Calculated properties

Formula	Symmetry	Case	Method	Remark	E_f [eV per atom]	experimental value
monoclinic TaNb2W3C5	Cm	-	LDA	doubtful: it includes the strain energy of another functional's geometry	-0.3	-
GaBP2	P3m1	-	PBE+D3(BJ)	doubtful: it includes the strain energy of another functional's geometry	-0.1	-
triclinic YTaBr2Cl6	P1	-	PBE+D3(BJ)	-	-1.7	-
monoclinic ScInGaN3	Cm	-	LDA	doubtful: it includes the strain energy of another functional's geometry	-0.9	-
orthorhombic BiSeCl	Pnma	-	PBE	-	-0.7	-
Zn5Se2Te3	R3m	-	PET-MAD-S 1.6 (machine-learned potential)	-	-0.7	-
trigonal Cd3Hg3S3Te2Se	P31m	-	PET-OMAD-S+D3(BJ) (machine-learned potential)	-	-0.3	-
As2Sb2Se3Te3	Cm	sheet, 1 layer	PET-OMAD-S (machine-learned potential)	doubtful: it includes the strain energy of another functional's geometry	0.0	-
monoclinic BiSbBr6	C2	freestanding sheet, 1-layer-thick film	vdW-DF-cx	-	-0.9	-
orthorhombic YScInN3	Amm2	-	r2SCAN	-	-1.3	-
LiCuAgTeS3I	P1	-	PBEsol	-	-0.4	-
TiGeSi2N4O2	P1	-	optB86b-vdW	-	-1.5	-
tetragonal TiRu2Al	P4/mmm	-	PBE	doubtful: it includes the strain energy of another functional's geometry	-0.7	-
monoclinic Sc2S3	C2/m	-	PBEsol	-	-2.0	Sc2S3 (Fddd): formation enthalpy -1171.5 kJ/mol (298 K)
cubic NaSc3HgSb4	P-43m	-	PBE	-	-0.3	-
hexagonal Sc2Al	P6_3/mmc	-	PET-OMAD-S (machine-learned potential)	-	-0.4	-
hexagonal TaMoN2	P-6	-	r2SCAN	-	-0.8	-
monoclinic Sn2Ge2SSe3	Pm	freestanding sheet, 1-layer-thick film	PET-MAD-S 1.6 (machine-learned potential)	doubtful: it includes the strain energy of another functional's geometry	-0.3	-
monoclinic LaTaO4	P2/c	-	PBEsol	-	-3.3	-
monoclinic Ga2Sc3InN6	Cm	-	PBEsol	-	-1.0	-
monoclinic Sb4Se3Te3	C2/m	-	r²SCAN+D3(BJ)	-	-0.2	-
cubic Ba2TiNbO6	Fm-3m	-	AM05	-	-3.2	-
monoclinic SbNbSe4	P2/m	-	PBE	doubtful: it includes the strain energy of another functional's geometry	-0.5	-
monoclinic NaBiTi2O6	C2/m	-	MACE-MPA-0 (machine-learned potential)	-	-2.6	-